Computed values

When an interstitial fluorine impurity at a Σ5 [001](310) symmetric tilt boundary in RuAl (CsCl structure) (GB solute coverage = 1.18 atoms nm⁻²) is calculated with RPBE (remark: not checked against measurements), the segregation energy relative to the equivalent site in bulk RuAl (negative if bound), most stable site is -2.63 eV.
When gaseous C6H16F4N2Si (SMILES C[N+]1(C)CC[N+](C)(C)[Si-2]1(F)(F)(F)F) (from the crystal with space group P21, 2 formula units per primitive cell) is calculated with rev-vdW-DF2, the magnitude of the molecular dipole is 8.03 D, the lowest harmonic wavenumber is 60 cm^-1, the average silicon–fluorine bond length is 1.661 Å and the average silicon–nitrogen bond length is 2.144 Å.
We ran r²SCAN ΔSCF on r²SCAN+rVV10 geometries on a surface O atom (bonded to H and Si, and to Hf of the adsorbate; 0.1 Å below the adsorbate-free surface's top heavy atom) beside intact adsorbed Hf(OMe)4 on Si(100)-(2×1), with one OH and one H on each dimer, and every OH on the same side of the row (coverage 0.85 per nm²) (remark: its lab check passed, but had no case like this) and found that its O 1s XPS peak position on a binding-energy scale zeroed at the adsorbate-free surface's vacuum level and calibrated with one measured line is 537.40 eV.
When the aqueous equilibrium [Si(C6H6O7)(OH)3]⁻ ⇌ [Si(C6H5O7)(OH)3]²⁻ + H⁺ (ligand, in any protonation state: citrate) is calculated with r²SCAN-D4/SMD//B3LYP-D4 with 12 explicit outer waters (remark: the same calculation in ωB97M-V/SMD missed its lab check; the method's mean absolute error on like measurements is 2.6 log units), the acid dissociation exponent at 25 °C is 1.7.
We ran r²SCAN+rVV10 on RuCp2 adsorbed on W(110), with half a layer of O in threefold hollows (2×1) (molecularly adsorbed at 0.88 per nm²) and found that its E_def(surface) is 0.02 eV, its E(adsorbate in adsorbed geometry) − E(relaxed free adsorbate) is 0.01 eV, its adsorbate-surface interaction energy E_int at the adsorbed geometry is -0.79 eV and its nonlocal dispersion contribution to the adsorption energy is -0.53 eV.
We ran HSE06 on r²SCAN+rVV10 geometries on the P42/nmc tetragonal modification of Hf0.5Zr0.5O2 (0 GPa, Hf16Zr16O64 quasirandom supercell, single configuration) and found that its calculated band gap is 5.95 eV.
We ran PBEsol (partly with r²SCAN force constants) + T-matrix and Boltzmann transport on the point defect Mg_i in zinc-blende boron nitride (charge state +2, free-carrier scattering neglected, defect concentration 1 × 10²⁰ cm⁻³) (remark: the same calculation in r2SCAN missed its lab check on dopants that give free carriers; the defect's scattering is probably a little low; from a small supercell, whose images affect the defect strongly) and found that its relative decrease in lattice thermal conductivity κL at 300 K is 65 % and its thermal resistivity increment ΔW (300 K) is 2.1 m K/kW.
When V_Zn decorated with H near the a-HfO2/a-InGaZn4O7 interface (2.2 Å deep in a-InGaZn4O7, measured from interface 1) is calculated with HSE06 (remark: one site in one model; the passivant doesn't stay bonded at the defect; the defect moves or rebonds away from this site), the net spin moment of the cell at charge +3 is 0.00 μB, the nearest-neighbour distance of the H atom (H–O), q = +3 is 1.002 Å and the IAO atomic charge of H for the defect in charge state +3 is 0.36 e.
We ran r²SCAN on the 12 non-hydroxyl O atoms (those within 4 Å of the defect) at interstitial H (charge +1; as a hydroxyl; nearest metals In at 2.5 Å, In at 2.6 Å, Zn at 2.7 Å, In at 2.8 Å and Zn at 2.8 Å) in amorphous In-Ga-Zn oxide (In:Ga:Zn = 1:1:2) (remark: not checked against measurements; a learned potential made the glass; without the cell's charged background, about 0.2 eV higher per unit of positive charge) and found that its mean initial-state O 1s core-level shift (CLS) in binding energy vs. the same atoms without the defect is 0.08 eV.
We ran transition-state theory on rev-vdW-DF2//r²SCAN+rVV10 on the reaction [C2H5O]* + Hf(NMe2)4 → NMe2* + [C2H5O]Hf(NMe2)3 (Hf(NMe2)4 = tetrakis(dimethylamido)hafnium) at a full inhibitor layer of ethanol (bound by EtOH + OH* → C2H5O* + H2O; 5.9 per nm²), less one molecule per cell, on amorphous HfO2 with 6.7 OH per nm² (1.19 nm² cell, gas at 10 Pa) (remark: not checked against measurements; a higher saddle may lie on the way; an unconfirmed saddle; one patch of a glass that a learned potential made; with estimated vibrations) and found that its log10 of the site-normalised net rate (s⁻¹) at 150 °C, parallel reactions not considered is -30.3, its log10 of the site-normalised net rate (s⁻¹) at 250 °C, parallel reactions not considered is -26.0 and its log10 of the site-normalised net rate (s⁻¹) at 350 °C, parallel reactions not considered is -23.1.
We ran RPBE//r²SCAN+rVV10 on the reaction HCl(g) → Cl* + H* (dissociative adsorption; Cl goes to the Ga adatom and H to the N rest atom) at an adatom and the nearest rest atom (bare Ga and bare N) on GaN(000-1)-(2×2)-Ga_ad, clean surface (slab model with a 1.05 nm² lateral cell) (remark: not checked against measurements) and found that its ΔE_rxn from the separated reactants to the product is -3.42 eV.
We ran ωB97X-D3(BJ) on gaseous ZrCl3(SMe) (name: trichloro(methanethiolato)zirconium) and found that its ZPE is 1.178 eV.
When the reaction OH* + EtSH → SEt* + H2O (surface group's replacement) on bixbyite In2O3(111) with a bridging hydroxyl coverage of 3.4 OH/nm² (slab model with a 1.78 nm² lateral cell) is calculated with RPBE//r²SCAN+rVV10 (remark: not checked against measurements; a barrierless path may exist; a higher saddle may lie on the way; the saddle covers only a later part of the step), the activation barrier relative to the start of the reaction pathway is 0.31 eV, the transition-state energy relative to the separated reactants is -0.01 eV, the ΔE‡_rev (adsorbed products) is 0.65 eV and the overall kinetic barrier for reaction and desorption (largest cumulative climb between any state and a later one) is 0.37 eV.
We ran HSE06 on substitutional N at the O site in amorphous Ga2O3 (4-fold O site, pre-defect Ga–O distances 1.86/1.94/2.05/2.08 Å) (remark: a learned potential made the glass; not checked against measurements, and a related check on crystals missed; one site in one model) and found that its energy change on filling the oxygen vacancy from ½N2 (charge 0 before and -1 after, Fermi level at the conduction band edge, negative if favourable) is -0.59 eV and its energy change on filling the oxygen vacancy from ½N2 (charge +2 before and -1 after, Fermi level at the conduction band edge, negative if favourable) is -1.80 eV.
When the gas-phase dissociative ionization e⁻ + AgCp → Ag⁺ + Cp + 2 e⁻ is calculated with r²SCAN-D4//ωB97X-D3(BJ) (remark: not checked against measurements), the thermochemical threshold at 0 K is 9.25 eV.
When a C atom (bonded to 3 H and C) of intact adsorbed HNEtMe on clean NiSi(010) surface (indexed in Pnma with b as the shortest axis) (surface coverage 0.89 nm⁻²) is calculated with r²SCAN ΔSCF on r²SCAN+rVV10 geometries (remark: its lab check passed, but had no case like this; the thin slab distorts; the surface is metastable, as it has a lower form; the hole is probably overscreened in this small cell), the Fermi-referenced C 1s XPS binding energy calibrated to a single measured peak is 285.86 eV.
We ran HSE06-D3(BJ)//r²SCAN+rVV10 on the reaction O-H* + Ru(tmm)(CO)3 → O-Ru(CO)3(tmm·H)* (Ru(tmm)(CO)3 = tricarbonyl(trimethylenemethane)ruthenium) at a full inhibitor layer of methanesulfonic acid (bound by MeSO3H + OH* → CH3SO3* + H2O; 0.7 per nm²) on methylated amorphous SiO2 (a model of SiOCH), with 2.8 Si-CH3 and 1.4 OH per nm² (1.45 nm² cell) (remark: not checked against measurements; one patch of a glass that a learned potential made; the slab may have a lower form) and found that its transition-state energy relative to the separated reactants is 2.06 eV, its activation energy from the adsorbed state is 2.63 eV, its inhibitor-induced shift in transition-state energy (inhibited minus uninhibited surface, each at its best site) is 1.62 eV and its reaction energy with the products still adsorbed, referenced to the separated reactants is 1.00 eV.
We ran HSE06-D3(BJ)//r²SCAN+rVV10 on the reaction NH3(g) → NH2* + H* (dissociative adsorption; NH2 goes to the Ga atom and H to the N atom) at two bonded surface atoms (bare Ga and bare N) on clean GaN(10-10), with one Sc atom in the nearest like top site that isn't bonded to the site (1.32 nm² cell) (remark: r2SCAN+rVV10 missed its lab check on barriers) and found that its transition-state energy relative to the separated reactants is -0.68 eV and its reverse barrier is 2.19 eV.
When MoOCl4 adsorbed on a full inhibitor layer of butanal (bound by butanal → C4H7O* + ½ H2; 5.9 per nm²), less one molecule per cell, on pristine Mo(110) (lateral cell area 1.54 nm², under 10 Pa of gas) is calculated with transition-state theory on optB88-vdW//r²SCAN+rVV10 (remark: not checked against measurements; it binds more strongly between the inhibitors; the adsorbed precursor is ionized, so this holds only at about one per cell; with estimated vibrations), the log10(θ) at adsorption-desorption equilibrium for the intact molecule, 400 °C, reactions ignored is -0.3.
When O on the N site at the 180° domain boundary on the (21-30) plane in wurtzite GaN (stepped IDB* (a kink each 2½ cells), propagating through movement of those kinks, net defect charge +1, one defect in each 87 Å² of wall) is calculated with HSE06 on r²SCAN+rVV10 geometries (remark: not checked against measurements; uncorrected for its images' field, which can attract the wall), the E_bind (defect–wall, positive when attractive) is 0.198 eV and the defect energy offset between the two domains, magnitude is 0.000 eV.
We ran rev-vdW-DF2//r²SCAN+rVV10 on the reaction Mg(CF3COO)2* → Mg vacancy + Mg(CF3COO)2(g) at a top Mg atom (originally bonded to 5 Cl) on (10-14) MgCl2 (periodic surface cell, 1.56 nm² in area) (remark: not checked against measurements) and found that its desorption energy of the etching product is 2.78 eV.
We ran PBEsol ΔSCF on r²SCAN+rVV10 geometries on a surface Al atom (bonded to 3 N, and to F of the adsorbate; 0.1 Å below the adsorbate-free surface's top heavy atom; one of 2 alike) beside reacted SiF4 (split into F3Si (on Al and N) and F (on Al)) on pristine AlN (10-10) facet (surface coverage 1.08 nm⁻²) (remark: its lab check passed, but had no case like this; its calibration, in a metal, may not carry over; other products may be lower) and found that its Al 2p3/2 XPS peak position on a binding-energy scale zeroed at the adsorbate-free surface's vacuum level and calibrated with one measured line is 78.33 eV.
We ran optB88-vdW on rev-vdW-DF2 geometries on an ordered monolayer of the carboxylic acid C5H10O2 (R-COOH → RCOO* + ½ H2, R = butyl) on bare TiN(100) (3.74 molecules per nm², 1 per cell) (remark: not checked against measurements) and found that its average reaction energy per adsorbate (uncoated surface and gas as reference, negative = favourable) is -2.84 eV.
When the gas-phase dissociative electron attachment e⁻ + NbCl4(NCO) → NbCl4⁻ + NCO is calculated with B2GP-PLYP-D3(BJ)//ωB97X-D3(BJ) (remark: not checked against measurements), the thermochemical threshold at 0 K is 0.94 eV.
We ran HSE06-D3(BJ)//r²SCAN+rVV10 with a ωB97M-V cluster correction on the etch step (*C)3SiH + Br(g) → (*C)3Si• + HBr(g) (Br• taking H) on SiC (4H polytype, (0001) surface, each top Si singly H-terminated) (simulation box with 0.98 nm² in-plane area) (remark: r2SCAN+rVV10 missed its lab check on barriers; no saddle was found; on the hexagonally stacked one of this polytype's two terraces; semilocal DFT tends to lower or remove radicals' barriers) and found that its activation barrier relative to the adsorbed reactants is 0.57 eV.
We ran r²SCAN+rVV10 on Ge dangling bond back-bonded to two Ge and one O near the GeO2/Ge(001) interface (0.9 Å into the Ge from interface 1, total charge 0, reaction: Ge-H + H′2 → Ge-H′ + HH′) (remark: one path at one site in one model; an end point may not be fully relaxed; not checked against measurements) and found that its initial-state energy relative to the isolated neutral passivated site and gas-phase H2 is 0.26 eV.
We ran PBEsol on a 2-atom Ru cluster on bare TiC(100) (lowest form found, unreacted with the surface) (remark: the same calculation in r2SCAN+rVV10 missed its lab check) and found that its average adatom–adatom binding energy per atom of the cluster, isolated-adatom reference (positive = attractive) is 0.58 eV, its detachment energy of one atom to an isolated adatom is 1.16 eV, its energy per atom relative to the bulk metal is 1.92 eV and its cluster binding energy per atom with respect to atoms in vacuum (> 0 if bound) is 5.84 eV.
When the reaction [C4H7O2]* + Mo(CO)6 → [C4H7O2]Mo(CO)5* + CO at a full inhibitor layer of butanoic acid (bound by nPrCOOH + NH2* → C4H7O2* + NH3; 4.3 per nm²), less one molecule per cell, on amorphous Si3N4 with 4.3 NH2 and 4.3 NH per nm² (1.16 nm² cell, gas at 10 Pa) is calculated with transition-state theory on HSE06-D3(BJ)//r²SCAN+rVV10 (remark: not checked against measurements; its edge-sharing tetrahedra may be unusually reactive; one patch of a glass that a learned potential made; the slab has a lower form; with estimated vibrations), the activation energy of the reaction from the adsorbed state, from the local Arrhenius slope at 250 °C is 1.43 eV, the log10 of the surface reaction rate constant relative to the adsorbed state, k in s⁻¹, T = 250 °C is -1.5, the decadic logarithm of the reverse reaction rate constant, k in s⁻¹, at 250 °C is 9.1 and the log10 of the reaction probability at 250 °C is -12.6.
We ran HSE06 on wurtzite AlN co-doped with 4.17% C and 4.17% O on the anion sublattice (Al48C2N44O2 supercell, cell shape and volume relaxed to zero stress) (remark: not checked against measurements) and found that its a-axis lattice parameter is 3.112 Å and its lattice constant c is 4.973 Å.
We ran a collision-limit estimate on ωB97M(2)//PBE0-D3(BJ) on the gas-phase reaction InH3(NMe3) → InH3 + NMe3 (remark: not checked against measurements) and found that its log10 of the upper limit to the high-pressure-limit rate constant (s⁻¹) at 200 °C is 6.8, its log10 of the upper limit to the high-pressure-limit rate constant (s⁻¹) at 300 °C is 8.6 and its log10 of the upper limit to the high-pressure-limit rate constant (s⁻¹) at 400 °C is 9.8.
We ran r²SCAN on carbon (Fd-3m) (under uniaxial compression along [110], all other stress components relaxed) (remark: on a k-mesh that may miss the band edges) and found that its calculated band gap at 0% compressive strain is 4.36 eV, its calculated band gap at 0.8% compressive strain is 4.30 eV, its calculated band gap at 2% compressive strain is 4.20 eV, its calculated band gap at 4% compressive strain is 3.99 eV, its calculated band gap at 6% compressive strain is 3.75 eV and its calculated band gap at 8% compressive strain is 3.46 eV.
We ran r²SCAN+rVV10 on a Pbcn ZrO2 (111) slab in vacuum (5 cation layers) (orientation given for a 5.0 × 5.6 × 5.2 Å bulk cell, each surface carrying 4 adsorbed H2O per 48 Å²) (remark: not checked against measurements) and found that its bulk energy of the parent phase with respect to monoclinic P21/c bulk is 142.5 meV per cation.